DFT results

Nb2Ta in C2/m, +1.5% uniaxial strain along [100], other dimensions held; DFT-HSE06; lowest zone-centre optic mode frequency (negative when imaginary) 134.1 cm^-1
Al2GaSiSr in I4mm; DFT-PBEsol (remark: without LO-TO splitting); top zone-centre optical mode 326 cm^-1
N3TaTi2 in Amm2; BLYP; density of states N(E) averaged over approximately E_F ± 0.2 eV 0.684 states/eV per atom
HfPtSe6Sn in R3, under 4.5 GPa pressure; HSE12s; calculated minimum direct energy gap 1.531 eV